Calculated properties

ZrGeO4 in R-3m by r2SCANh → theoretical E_gap 2.97 eV
AuVF6 in R-3 by PBEsol+U → theoretical E_gap 0.80 eV